PBEsol gives KSnF3 (space group Pm-3m) a Δn (n_e − n_o) of 0.000.
PBEsol gives AuCuI2 (space group R3m) a lattice parameter a of 4.350 Å, a density ρ of 7.188 g cm⁻³ and a mean nearest-neighbor separation of 2.625 Å.
PBE gives Ti2SiGe3 (space group C222) (+2% biaxial strain in the (001) plane, other dimensions held) (remark: doubtful: the average over energy may be far from the value at the Fermi level itself, and can even change the other way) a near-Fermi-level density of states (DOS, window half-width ≈ 0.4 eV) of 0.367 states/eV per atom.
PBEsol gives orthorhombic CsO3Cl (space group Pnma) a CBM effective mass of 2.31 m₀.